DFT results

Q: What does AMSET without the carriers' screening of phonons (r2SCAN's bands fitted to HSE06's, with spin-orbit coupling) give for CuIn₃P₂S₂ (space group Fmm2) (temperature: 600, bands: hse06, carriers: electrons, doping: 19)?
A: The S (AMSET, n_e = 10¹⁹ cm⁻³, T = 600 K) is -146 μV/K, the (S²σ)_max (n-type, T = 600 K, AMSET) is 6.9 μW/(cm K²), the AMSET power factor at 600 K and optimal electron doping along the most favourable axis is 7.2 μW/(cm K²), the n-type power factor anisotropy at 600 K (AMSET, best-axis peak over worst-axis value at the same doping) is 1.1 and the peak n-type ZT at 600 K with an assumed lattice thermal conductivity is 0.32.

Task: estimate the AMSET without the carriers' screening of phonons (r2SCAN's bands fitted to HSE06's, with spin-orbit coupling) result for Cu₂Se₃Si (space group Cc).
Answer: S (AMSET, n_e = 10¹⁹ cm⁻³, T = 600 K) -176 μV/K, 1/τ_POP (electrons, pure crystal, 600 K) 23.8 per ps and Fröhlich scattering fraction for electrons in the impurity-free crystal at 600 K 87 %

Q: What does AMSET without the carriers' screening of phonons (r2SCAN's bands fitted to HSE06's, with spin-orbit coupling) give for La₃N₂Sb (space group P2₁/m) (temperature: 600, bands: hse06, carriers: electrons, doping: 19)?
A: The S (AMSET, n_e = 10¹⁹ cm⁻³, T = 600 K) is -410 μV/K, the (S²σ)_max (n-type, T = 600 K, AMSET) is 9.4 μW/(cm K²), the AMSET power factor at 600 K and optimal electron doping along the most favourable axis is 21.6 μW/(cm K²), the n-type power factor anisotropy at 600 K (AMSET, best-axis peak over worst-axis value at the same doping) is 6.5 and the peak n-type ZT at 600 K with an assumed lattice thermal conductivity is 0.38.

Q: What does AMSET without the carriers' screening of phonons (r2SCAN's bands fitted to HSE06's, with spin-orbit coupling) give for O₆PdSrTe (space group P3̄1c) (temperature: 600, bands: hse06, carriers: electrons, doping: 19)?
A: The S (AMSET, n_e = 10¹⁹ cm⁻³, T = 600 K) is -592 μV/K, the (S²σ)_max (n-type, T = 600 K, AMSET) is 2.7 μW/(cm K²), the AMSET power factor at 600 K and optimal electron doping along the most favourable axis is 4.0 μW/(cm K²), the n-type power factor anisotropy at 600 K (AMSET, best-axis peak over worst-axis value at the same doping) is 17.8 and the peak n-type ZT at 600 K with an assumed lattice thermal conductivity is 0.16.